First-principles data

* Fe adatom on porous free-standing graphene lacking one six-atom ring, the 6 dangling-bond edge atoms each capped by one F, as adsorbed: r2SCAN+rVV10 Bader charge on the Fe atom 0.47 e, Hirshfeld moment on Fe 3.95 μB, total magnetic moment 4 μB, minimum Fe–C distance 2.02 Å
* single Fe atom on freestanding 1H-MoSe₂ monolayer with an Se divacancy formed by removing the top and bottom Se atoms of one column, as adsorbed: r2SCAN+rVV10 Bader charge on the Fe atom 0.34 e, Hirshfeld moment on Fe 3.02 μB, total magnetic moment 2 μB, minimum Fe–Mo distance 2.46 Å
* one iron atom on an unsupported 1T-phase HfSe₂ monolayer with one selenium vacancy on the upper side, as adsorbed, incident from above: r2SCAN+rVV10 Bader charge on the Fe atom -0.05 e, Hirshfeld moment on Fe 3.06 μB, total magnetic moment 2 μB, minimum Fe–Se distance 2.56 Å, minimum Fe–Hf distance 2.68 Å
* Fe atom inserted into amorphous SiO₂, charge state q = +2, lowest-energy site per supercell, averaged over supercells: r2SCAN meta-GGA (remark: a learned potential made the glass) Bader charge on the Fe atom 1.46 e, total magnetic moment 4 μB
* isolated Fe atom on free-standing monolayer h-BN with a 55-77 Stone-Wales defect, adatom binding site reached from the lower side: r2SCAN+rVV10 (remark: the atom heals the defect) Bader charge on the Fe atom 0.25 e, Hirshfeld moment on Fe 3.72 μB, total magnetic moment 4 μB, minimum Fe–B distance 2.10 Å
* GaN (space group P63mc), Fe on Ga's site at the extrinsic stacking fault on (0001), charge 0: r2SCAN meta-GGA Bader charge of Fe at the site nearest the fault plane 1.52 e, dNN(Fe), site closest to fault plane 1.963 Å, iron Bader net charge away from the fault (bulk-like site) 1.54 e, Fe nearest-neighbour distance far from the fault plane 1.967 Å, relaxation volume far from the fault 0.9 Å^3
* NiAl (space group Pm-3m), Fe migration by the vacancy mechanism, on Ni's site, paired with a vacancy of Ni: r2SCAN meta-GGA Bader charge of Fe in the lowest-energy configuration -2.11 e, μ(Fe) in the lowest-energy state 1.45 μB, relaxation volume in the lowest-energy state -2.2 Å^3, d_min(Fe-Al) in the lowest-energy configuration 2.47 Å, d_min(Fe-Ni) in the lowest-energy configuration 2.87 Å
* one Fe atom on free-standing pristine monolayer InSe, where it lands: r2SCAN+rVV10 Bader charge on the Fe atom 0.60 e, minimum Fe–Se distance 2.35 Å, minimum Fe–In distance 2.58 Å
* one Fe atom on free-standing monolayer 1T-PtSe2 with two Se vacancies, one in each face and as close as they can be, where it lands: r2SCAN+rVV10 Bader charge on the Fe atom 0.79 e, Hirshfeld moment on Fe 3.43 μB, total magnetic moment 4 μB, minimum Fe–Pt distance 2.40 Å
* isolated Fe atom on defective free-standing ML 1H-WSe₂ (one V_Se, upper Se sublayer), adatom binding site reached from the lower side: r2SCAN+rVV10 Bader charge on the Fe atom 0.60 e, Hirshfeld moment on Fe 2.94 μB, total magnetic moment 4 μB, minimum Fe–Se distance 2.38 Å, minimum Fe–W distance 3.02 Å
* cubic Mo (space group Im3̄m), iron on a molybdenum site at a coherent twin boundary (CTB) on (112): r2SCAN meta-GGA Bader charge of Fe at the site nearest the fault plane -0.02 e, dNN(Fe), site closest to fault plane 2.728 Å, iron Bader net charge away from the fault (bulk-like site) 0.01 e, Fe nearest-neighbour distance far from the fault plane 2.721 Å, relaxation volume far from the fault -2.8 Å^3
* Fe adatom on free-standing 1H-phase MoS₂ monolayer with three missing S columns about a single ring, as adsorbed: r2SCAN+rVV10 Bader charge on the Fe atom 0.29 e, Hirshfeld moment on Fe 3.15 μB, total magnetic moment 4 μB, minimum Fe–Mo distance 2.46 Å
* TiN (space group Fm-3m), Fe migration by the interstitial mechanism: r2SCAN meta-GGA q_Bader(Fe) at the transition state 0.15 e, local magnetic moment on Fe in the transition state 0.0 μB, relaxation volume at the saddle point 16.4 Å^3, shortest Fe-N interatomic distance at the saddle point 1.79 Å, shortest Fe-Ti interatomic distance at the saddle point 1.83 Å
* orthorhombic NiSi (space group Pnma), Fe_Si defect: r2SCAN meta-GGA Bader charge on Fe 0.57 e, μ(Fe) 3.18 μB, defect relaxation volume 0.8 Å^3, minimum Fe-Ni distance 2.40 Å, minimum Fe-Si distance 2.61 Å
* one iron atom on an unsupported 1T-phase PtS₂ monolayer with one sulfur vacancy on the upper side, as adsorbed, incident from above: r2SCAN+rVV10 Bader charge on the Fe atom 0.74 e, Hirshfeld moment on Fe 2.79 μB, total magnetic moment 2 μB, minimum Fe–Pt distance 2.41 Å
* cubic W (space group Im3̄m), Fe substituting for W at the unstable stacking fault for 1/2[111̄] slip on (112): r2SCAN meta-GGA Bader charge of Fe at the site nearest the fault plane -0.03 e, dNN(Fe), site closest to fault plane 2.647 Å, iron Bader net charge away from the fault (bulk-like site) 0.11 e, Fe nearest-neighbour distance far from the fault plane 2.729 Å, relaxation volume far from the fault -3.0 Å^3
* single Fe atom on freestanding GaS monolayer with one S vacancy in the top S layer, adatom binding site reached from the lower side: r2SCAN+rVV10 Bader charge on the Fe atom 0.78 e, Hirshfeld moment on Fe 2.97 μB, total magnetic moment 4 μB, minimum Fe–S distance 2.23 Å, minimum Fe–Ga distance 2.33 Å